Within DFT-HSE06, the S–Sc complex (S_N–Sc_Al) in 2H-AlN (charge 0, spin 1/2, about Cs symmetry, nucleus: Al with 4 N at 1.84 to 1.91 Å, 3.1 Å from the atom with the most spin, mean of 2 alike) (remark: the isotropic part lacks core polarization) is found to have a smallest-magnitude principal value of the ²⁷Al hyperfine tensor of -2.20 MHz, a principal ²⁷Al hyperfine coupling of second-largest magnitude of -2.30 MHz and a ²⁷Al principal hyperfine constant Aii (largest in magnitude) of 4.01 MHz.